Q: What does GGA-PBEsol give for GeSi4C4Sn [P3m1]?
A: The volume is 13 Å³/atom.

Q: What does r²SCAN give for Fe3PO4F3 [R3]?
A: The net moment is 0.0 μB/atom.

Q: What does revPBE give for CuNiRh4S8 [F-43m] (remark: doubtful: it includes the strain energy of another functional's geometry)?
A: The energy of formation is -0.4 eV/atom.

Q: What does PET-OMAD-S (machine-learned potential) give for Hf2ZrTiN4 [Cmmm] (+5.4% shear strain between [001] and [010])?
A: The energy relative to the unstrained cell is 10.64 meV/atom and the shear stress is 5.675 GPa.

Task: estimate the EAM (force field) result for Pt2CoNi [P2/m] (remark: without LO-TO splitting).
Answer: top optical phonon 254 cm-1

Q: What does HSE06@PBE give for SnSi2C3 [Cm] (+1.5% biaxial strain in the (001) plane)?
A: The calculated band gap is 1.9 eV.

Task: estimate the MACE-MPA-0 (machine-learned potential) result for LaTe [Fm-3m] (on the lattice of CeTe) (remark: without LO-TO splitting).
Answer: top optical phonon 151 cm-1

In the lab, SiO2 (hexagonal) shows a density of 2650 kg/m³, or 2.65 g/cm³ (298 K).
Task: estimate the r²SCAN result for SiO2 [C2/c].
Answer: lattice constant a 8.933 Å, lattice constant b 4.857 Å, lattice constant c 8.684 Å, density 2.298 g/cm³, mean distance to the nearest neighbour 1.608 Å and β of the conventional cell 112.8 °

Task: estimate the PET-OMat-S (machine-learned potential) result for BaSrTi2O6 [P4/mmm] (+1% uniaxial strain along [001]).
Answer: energy relative to the unstrained cell 0.883 meV/atom and uniaxial stress, positive in tension 2.242 GPa

Task: estimate the WC result for VWN2 [R-3m] (on the lattice of TiWN2).
Answer: density of states within about 0.2 eV of the Fermi level 0.825 states/eV per atom, mean Fermi velocity 4.381 10⁵ m/s and largest spin moment on one atom 0.000 μB

Task: estimate the GGA-PBEsol result for ZrTiSi2 [Pmmm] (at 2 GPa).
Answer: calculated band gap 0.0 eV

Task: estimate the MACE-MPA-0 (machine-learned potential) result for Mn2Fe4CdGe [R-3m].
Answer: bulk modulus 136 GPa

Q: What does GGA-PBEsol give for AgTlI2 [I4/mcm] (+1% biaxial strain in the (001) plane)?
A: The energy relative to the unstrained cell is 0.654 meV/atom and the mean in-plane stress, positive in tension is 0.332 GPa.

Task: estimate the r2SCAN+rVV10 result for Ni6As2P [P-6] (+2.25% biaxial strain in the (0001) plane).
Answer: mean in-plane stress, positive in tension 4.410 GPa

Task: estimate the GGA-PBEsol result for Zn3Al2Ge3N8 [Cmm2].
Answer: longest distance from Al to its first shell of neighbours 2.002 Å

Task: estimate the LDA result for AgInCl4 [C2/m].
Answer: lowest optical phonon at the zone centre (negative if imaginary) 36.52 cm⁻¹